Computed values

| Compound | Symmetry | Method | Result |
|---|---|---|---|
| NiFe<sub>3</sub>As<sub>4</sub> | Pm, No. 6 | DFT-r2SCAN | calculated band gap E<sub>g</sub> 0.0 eV |
| SbAsTeSe<sub>2</sub> | R3m, No. 160 | DFT-HSE06 | calculated min. direct gap 0.72 eV |
| beta-zinc molybdate | - | DFT-r2SCAN | optical dielectric constant calculated with r2SCAN 5.48 |
| GaNiHf<sub>4</sub> | P4/mcc, No. 124 | DFT-r2SCAN | density 12.45 g/cm³; energy relative to the most stable decomposition products 26 meV atom⁻¹; cohesive energy 5.87 eV/atom; electronic DOS g(E<sub>F</sub>) 0.92 per eV per atom |
| double perovskite RuDySr<sub>2</sub>O<sub>6</sub> | - | r2SCAN+rVV10 | density 6.55 g/cm³; energy relative to the most stable decomposition products -34 meV atom⁻¹ |
| silver phosphate (Ag<sub>3</sub>PO<sub>4</sub>) | P-3m1, No. 164 | DFT-HSE06 | calculated band gap E<sub>g</sub> 1.4 eV |
| AuLa<sub>4</sub>Te<sub>3</sub> | Cmmm, No. 65 | r2SCAN+rVV10 | density 7.14 g/cm³; energy relative to the most stable decomposition products 22 meV atom⁻¹; cohesive energy 5.08 eV/atom; electronic DOS g(E<sub>F</sub>) 0.70 per eV per atom |
| Cs<sub>3</sub>BAs<sub>2</sub> | C2/c, No. 15 | r2SCAN+rVV10 | volume per atom 38 Å^3/atom |